Formula  Space group  Method  Average electron effective mass [m_0]
As4 Mg5 Sr1  P3̄m1  HLE17  0.43